First-principles data

At the DFT (PBEsol) level, orthorhombic Sr4SeTeS2 (Cmmm, #65) shows a formation energy of -1.99 eV per atom.
According to MACE-MPA-0 (machine-learned potential), W2GaC (R3m) has a formation energy of 0.02 eV per atom.
According to DFT (r2SCAN), rhombohedral Mg2ZnBe3As3H3 (R3, #146) has a formation energy of -0.17 eV per atom.
According to DFT (LDA), NaMg2GaO4 (I-42m) (remark: doubtful: it includes the strain energy of another functional's geometry) has a formation energy of -2.45 eV per atom.
At the PET-OMat-S (machine-learned potential) level, BaCaCuIn (R3m) shows a formation energy of -0.18 eV per atom.
According to PET-OMat-S (machine-learned potential), tetragonal Rb2HfBr6 (I4/m, #87) has a formation energy of -1.80 eV per atom.
According to hybrid DFT (HSE06), orthorhombic Sc4PSb3 (Cmmm, #65) (remark: doubtful: it includes the strain energy of another functional's geometry) has a formation energy of -1.22 eV per atom.
At the DFT (LDA) level, tetragonal SrAgPt2Sn (I-4m2, #119) shows a formation energy of -0.53 eV per atom.
At the rev-vdW-DF2 level, trigonal LGSe (P3m1, #156) shows a formation energy of -0.80 eV per atom.
At the DFT (LDA) level, rhombohedral Cs3Rb2LiSb2 (R-3m, #166) (remark: doubtful: it includes the strain energy of another functional's geometry) shows a formation energy of -0.49 eV per atom.
According to DFT (PBEsol), Mo2Ru3Ag3 (Amm2) has a formation energy of 0.38 eV per atom.
At the RPA@PBEsol level, NbAuAl (P63/mmc) (remark: doubtful: it includes the strain energy of another functional's geometry) shows a formation energy of -0.33 eV per atom.
According to r2SCAN+SOC, hexagonal Pt3Ir3GeSi2 (P-62m, #189) has a formation energy of -0.22 eV per atom.
At the DFT (PBEsol) level, monoclinic MgGe2HgTe4 (P2/m, #10) shows a formation energy of -0.25 eV per atom.
According to PET-MAD-S 1.6 (machine-learned potential), tetragonal BeZn4Te5 (I-4m2, #119) has a formation energy of -0.56 eV per atom.
At the PBEsol+D3(BJ) level, Ca4TeSI2 (P2/m) (remark: doubtful: it includes the strain energy of another functional's geometry) shows a formation energy of -1.71 eV per atom.